First-principles data

DFT-LDA predicts that hexagonal Sr3ZnMg3Si2 in P-62m (on the lattice of Sr3ZnAl3Si2) has a density of states within about 0.2 eV of the Fermi level of 0.719 states/eV per atom.